Simulation summary

gas-phase reaction ZnCl(NMe2) → ZnCl + NMe2
functional: a collision-limit estimate on r²SCAN-D4//PBE0-D3(BJ)
remark: not checked against measurements
log10 of an upper bound on the high-pressure rate constant in s⁻¹ (200 °C): -9.6
log10 of an upper bound on the high-pressure rate constant in s⁻¹ (300 °C): -4.7
log10 of an upper bound on the high-pressure rate constant in s⁻¹ (400 °C): -1.2

amorphous Al₂O₃ with 7.2 OH per 100 Å² of surface, reaction O-[C2H5]* + MoO2Cl2 → O-MoO2Cl* + [C2H5]Cl at a full inhibitor layer of iodoethane (bound by EtI + H* → C2H5* + HI; 4.5 per nm²), A = 1.11 nm² per cell
functional: rev-vdW-DF2//r²SCAN+rVV10
remark: not checked against measurements; from a constrained structure, not a true saddle; one patch of a glass that a learned potential made; the slab has a lower form
transition-state energy (relative to the separated reactants): 0.71 eV
activation barrier (from the adsorbed state): 1.49 eV

cubic titanium(III) nitride (space group Fm3̄m), free-standing (100) slab, 0.42 nm thick,, conduction along [001] at 300 K, 2 atomic planes thick
functional: RPBE on rescaled r²SCAN geometries
remark: not checked against measurements
ballistic conductance per width (Fermi level shifted by -0.2 eV): 6.37 G₀/nm
ballistic conductance per width (Fermi level shifted by -0.1 eV): 6.06 G₀/nm
ballistic conductance per width (Fermi level shifted by +0.1 eV): 8.29 G₀/nm
ballistic conductance per width (Fermi level shifted by +0.2 eV): 9.22 G₀/nm

CH₂CCH₂ on the Mo/Si-terminated (110) surface of tetragonal MoSi₂
functional: rev-vdW-DF2
shortest bond from adsorbate C to surface Si: 1.88 Å
shortest bond from adsorbate C to surface Mo: 2.39 Å
shortest bond from adsorbate H to surface Mo: 2.14 Å
longest C-H bond length within the adsorbate: 1.15 Å
longest C-C bond length within the adsorbate: 1.49 Å

pair of neutral Ru and Cs atoms in vacuum, collision treated classically, repulsive wall only, lowest state found, as a function of relative translational energy
functional: scalar-relativistic ωB97M-V
remark: not checked against measurements
momentum-transfer cross section (at 100 eV): 5.39 Å²
momentum-transfer cross section (at 300 eV): 3.54 Å²
momentum-transfer cross section (at 1000 eV): 1.99 Å²
momentum-transfer cross section (at 3000 eV): 1.08 Å²

diamond cubic Si (space group Fd-3m), interstitial Zn, charge +1, spin 1/2, about Td symmetry, nucleus: Si with 4 Si at 2.36 to 2.42 Å and 1 Zn at 2.76 Å, 2.76 Å from the atom with the most spin, mean of 6 alike
functional: HSE06
remark: probably depends on the cell's size
net spin on the atom (in its Voronoi cell): 0.016 electrons
net s spin on the atom (in its PAW sphere): 0.003 electrons
net p spin on the atom (in its PAW sphere): 0.001 electrons
net d spin on the atom (in its PAW sphere): 0.002 electrons

a-SiO₂ functionalized with OH at 4.1 groups/nm², C atom (in C3H9OSi; bonded to 3 H and Si; one of 2 alike) of the adsorbed product of the step O-H* + SiMe3(OMe) → O-SiMe2(OMe)* + CH4, surface coverage 0.69 nm⁻²
functional: PBEsol ΔSCF on r²SCAN+rVV10 geometries
remark: its lab check passed, but had no case like this; one small patch, and a learned potential made the glass; the surface is metastable, as it has a lower form; the product may have lower forms
core-level C 1s binding energy (from the vacuum level of the adsorbate-free surface, calibrated to one measured line): 289.92 eV

sinoite (disilicon dinitride oxide), diffusion of interstitial Li, path: the lowest for long-range travel along one line, charge +1
functional: PBEsol
remark: not checked against measurements
migration barrier: 0.15 eV
migration volume (positive if pressure raises the barrier): 6.0 Å³
slope of the migration barrier with tensile biaxial strain in the (001) plane: -69 meV/%
slope of the migration barrier with tensile strain under uniaxial stress along [100]: 7 meV/%